Calculated properties

Formula; Symmetry; Case; Theory; Result
Ag2 Cu1 P1 Te4; I-4; (121) surface plane; r²SCAN+rVV10; surface energy per unit area 0.41 J m-2
Ba2 Cu1 I1 O2; P21/m; -; r²SCAN+rVV10; computed band gap 2.58 eV